First-principles data

compound & system & functional & remark & result \\
\hline
an isolated pair of neutral I and Au atoms & lowest electronic state found, classical scattering by the repulsive part of the potential, by centre-of-mass energy & scalar-relativistic Hartree-Fock & not checked against measurements & momentum transfer cross-section σmt at a collision energy of 100 eV 5.86 Å²; momentum transfer cross-section σmt at a collision energy of 300 eV 3.92 Å²; momentum transfer cross-section σmt at a collision energy of 1000 eV 2.29 Å²; momentum transfer cross-section σmt at a collision energy of 3000 eV 1.28 Å² \\
Cu substituting for In, with extra H, close to the interface of amorphous Al2O3 with bixbyite-type In2O3(001) & site in bixbyite In2O3, depth 3.7 Å, origin at interface 1 & HSE06 hybrid DFT & one site in one model; this method missed its lab check & +1/0 transition level above the VBM of bixbyite In2O3 0.99 eV \\
MoO2Cl2 adsorbed on bare Ge(100), with buckled dimers (p(2×2)) & coverage 0.78 per nm², intact & RPBE-D3//r2SCAN+rVV10 & the same calculation in r2SCAN+rVV10 missed its lab check & adsorption energy, negative when adsorption is favourable -1.02 eV \\
Y,V-codoped polar orthorhombic ZrO2 (Pca2₁) with 9.38% Y and 9.38% V on the cation sites & fully relaxed, one Zr26Y3V3O64 special quasirandom structure (SQS), single-domain, x_1 along the long axis and x_3 along P, with P referenced to fluorite & r2SCAN meta-GGA & not checked against measurements; the polar phase is strongly distorted; functionals disagree widely & d33,f with in-plane substrate clamping, along c -14.53 pm/V \\
Cl–Hg pair (neutral atoms, isolated) & lowest-energy state found, zero impact parameter, as a function of c.m. collision energy & scalar-relativistic MP2 & not checked against measurements & minimum approach distance at an energy of 1000 eV 0.615 Å \\
gaseous Cd(OH) & name: hydroxocadmium & ωB97X-D3(BJ) & - & distance between the cadmium and oxygen atoms 2.041 Å \\
Mo(111) with adsorbed BHOC(CH3)(CHC(CH3)(O)) & - & r2SCAN+rVV10//rev-vdW-DF2 & the same calculation in rev-vdW-DF2 missed its lab check & formation energy w.r.t. BH3(g) + H2O(g) + CH4(g) + H2(g) 0.95 eV \\
Cl at the coincidence boundary between Cu (111) and Ti (0001) & 1 solute per 0.66 nm², 4:3 surface unit cell match, twist angle 30°, Ti strain -0.6% and -0.6% & RPBE & the same calculation in r2SCAN missed its lab check; an idealized interface, with no sites tried inside the Ti; a lower, rearranged form isn't counted; the conductor would break within itself first & effect of solute on work of separation, per solute atom, Rice-Wang (positive = cohesion-enhancing, negative = embrittling), Ti-side fracture surface carrying the solute -3.82 eV \\
amorphous Si3N4 with NH2 and NH surface densities of 4.3 and 4.3 nm⁻², respectively & surface Si atom (bonded to 4 N; 3.6 Å below the adsorbate-free surface's top heavy atom) beside intact adsorbed Ti(NMe2)4, adsorption density 0.86 nm⁻² & r2SCAN ΔSCF on r2SCAN+rVV10 geometries & its lab check passed, but had no case like this; one small patch, and a learned potential made the glass; the surface is metastable, as it has a lower form; partly dissociated, with a bond stretched by over 18%; a bond of the surface opens & Si 2p3/2 core ionization energy (relative to the vacuum level of the surface with no adsorbate, calibrated using one experimental peak) 105.33 eV; Si 2p3/2 BE shift from the substrate signal 0.09 eV; initial-state Si 2p3/2 chemical shift referenced to the substrate signal 0.16 eV; final-state term of ΔEB(Si 2p3/2) relative to the substrate peak -0.07 eV \\
a-InGaZnO4 at a low density of 5.53 g/cm³ & O atom (of a hydroxyl; neighbours Ga at 1.87 Å (which has 4 O), In at 2.22 Å (6 O); H at 0.980 Å; 0.98 Å from the defect) at interstitial H (charge +1; as a hydroxyl; nearest metals Ga at 2.4 Å, In at 2.7 Å, Ga at 2.8 Å, Zn at 2.9 Å and Ga at 2.9 Å), convolved with a 1 eV broadening function, energies calibrated on the observed peak of ZnO & LAK with a full core hole on r2SCAN geometries & not checked against measurements; a learned potential made the glass & absorption cross-section at the only O K-edge peak 1.37 Mb \\
reaction of adsorbed SiF with adsorbed H to give adsorbed HF and adsorbed Si on the Si-terminated (110) surface of Mo3Si & - & rev-vdW-DF2 & not checked against measurements & surface reaction energy ΔE, each adsorbate in its own cell 0.96 eV \\
SiON wet-etch step in which HF and H3O⁺ jointly cleave the Si-N bond of the model cluster Si(NHSiH3)(OSiH3)(OH)-NHSiH3 in water & explicit solvation by 3 extra waters, 1 molar etchant in preassociated form, associative channel & LC-ωPBE-D3(BJ)/SMD//B3LYP-D4 & this method missed its lab check; ωB97M-V's Si-N barriers are far below those from measured etch rates & ΔG‡ at 25 °C (maximum rise in G from the reactants or any prior minimum) 32.6 kJ/mol; log10 of the reaction rate per bond in 1/s from the Eyring equation at 25 °C with the preassociated etchant complex at 1 M 7.1 \\